HfZrCSi (space group R3m), on the lattice of HfTaCSi
functional: r²SCAN
mean distance to the nearest neighbour: 2.365 Å
mean distance from the Zr site to its 3 nearest neighbours: 2.275 Å